monoclinic BeGaAlTiO6 [Cm] was studied in GGA-PBEsol, where its ΔEf equals -2.69 eV/atom.